DFT results

1. ZnO(0001)–Ni interface: r2SCAN with HSE06 band edges (remark: this method failed its lab check) electron barrier height 0.77 eV, hole barrier height 1.73 eV [measured: Ni on ZnO: Schottky barrier for electrons 0.613 eV (film, I-V characteristics)]
2. AlGaN$_2$(0001)–PdPb$_2$ interface: r2SCAN with HSE06 band edges (remark: this method failed its lab check) electron barrier height 1.47 eV, hole barrier height 2.72 eV
3. NiAl(110) on SiC(10−10) (4H structure): r2SCAN+rVV10 with HSE06 band edges electron barrier height 1.69 eV
4. PtAl(111) [P2$_1$3] on SrMg$_2$Sb$_2$(0001) [P-3m1]: r2SCAN+rVV10 with HSE06 band edges (remark: this method failed a lab check: a barrier's change between two metals on one substrate) electron barrier height 0.55 eV, hole barrier height 0.74 eV
5. Ti$_{0.8}$Si$_{0.2}$O$_{1.71}$N$_{0.19}$ on GaN: r2SCAN with hybrid band edges (remark: a learned potential made the glass; this method failed a lab check: barrier for electrons) electron injection barrier 0.743 eV
6. GaN(0001)–TiAl$_2$ interface: r2SCAN with HSE06 band edges (remark: this method failed its lab check) electron barrier height 0.46 eV, hole barrier height 2.69 eV
7. NiAl on ZnO(0001): r2SCAN with HSE06 band edges (remark: this method failed its lab check) electron barrier height -0.53 eV, hole barrier height 3.03 eV
8. Al$_{0.8}$Sn$_{0.2}$O$_{1.6}$ on GaN: r2SCAN with hybrid band edges (remark: a learned potential made the glass; this method failed a lab check: barrier for electrons) electron injection barrier 0.823 eV